Computed values

ZrNi/6H-SiC(000-1) interface by r2SCAN meta-GGA → interfacial energy γ 1.21 J/m2
hexagonal NbN(10-10) grown on Re(10-10) by r2SCAN+rVV10 → interface separation energy 3.65 J/m2, shortest film–substrate distance 1.97 angstrom, contact potential Vc 0.76 eV
interface of MgS1−xSex (x = 0.125) with ZnSe on GaAs(001) by HSE06 + spin-orbit coupling → Ec(ZnSe) - Ec(MgS0.875Se0.125) -0.528 eV, Ev(MgS0.875Se0.125) - Ev(ZnSe) -1.388 eV, computed bandgap of MgS0.875Se0.125 4.234 eV, computed bandgap of ZnSe 2.318 eV
amorphous Zr0.7Y0.3O1.85 on GaN by r2SCAN with hybrid band edges (remark: a learned potential made the glass) → valence band offset (barrier for holes from GaN into Zr0.7Y0.3O1.85) 1.05 eV
TaRh3/AlGaAs2(001) interface by r2SCAN meta-GGA → interfacial energy γ 0.68 J/m2
ZnGa2O4(110) grown on Ni(110) by r2SCAN+rVV10 (remark: this method missed its lab check) → ion-clamped dielectric constant of the film perpendicular to its plane 3.90
cubic HfO2(111) grown on ML MoS2 by r2SCAN+rVV10 (remark: it rests on a soft mode; an idealized interface; this method failed its lab check) → relaxed-ion interfacial 1/C 10.8 m²/F, excess equivalent oxide thickness Δteq with ions relaxed in the field 3.7 angstrom
In4Sn3O12(001) covered by Au(100) by r2SCAN+rVV10 with HSE06 band edges (remark: this method failed a lab check: a barrier's change between two metals on one substrate) → Schottky barrier height for electrons 0.29 eV, Schottky barrier height for holes 2.49 eV